Computed values

| Compound | System | Functional | Remark | Thermochemical threshold at 0 K [eV] |
|---|---|---|---|---|
| the gas-phase dissociative electron attachment e⁻ + TaF5(NMe3) → TaF4(NMe3)⁻ (as loosely held pieces) + F | - | B2GP-PLYP-D3(BJ)//ωB97X-D3(BJ) | not checked against measurements | 5.48 |
| dissociative attachment process e + PtO3 → O⁻ + PtO2 in the gas phase | - | B2GP-PLYP-D3(BJ)//ωB97X-D3(BJ) | not checked against measurements | 0.69 |
| dissociative attachment process e + (COF)2 → F⁻ + OCFCO in the gas phase | parent molecule: oxalyl fluoride | PBE0-D3(BJ)//ωB97X-D3(BJ) | not checked against measurements | 1.64 |
| the gas-phase dissociative electron attachment e⁻ + Ir(C2H4) → Ir⁻ + C2H4 | - | r²SCAN-D4//ωB97X-D3(BJ) | not checked against measurements | 0.62 |
| gas-phase ion-pair formation e⁻ + Ru(EtCp)Me → Ru(EtCp)⁺ + CH3⁻ + e⁻ | - | PBE0-D3(BJ)//ωB97X-D3(BJ) | not checked against measurements | 8.51 |
| gas-phase ion-pair formation e⁻ + RhCp(C2H4)2 → Rh(C2H4)2⁺ + Cp⁻ + e⁻ | - | PBE0-D3(BJ)//ωB97X-D3(BJ) | not checked against measurements; a ground state's spin is unsure | 8.50 |
| dissociative attachment of a free electron to IrCl4 (gas phase, products IrCl3⁻ and Cl) | - | r²SCAN-D4//ωB97X-D3(BJ) | not checked against measurements; a ground state's spin is unsure | -0.47 |
| gas-phase dissociative electron attachment e⁻ + AlMe2(NCO) → AlMe(NCO)⁻ + CH3 | - | B2GP-PLYP-D3(BJ)//ωB97X-D3(BJ) | not checked against measurements | 2.01 |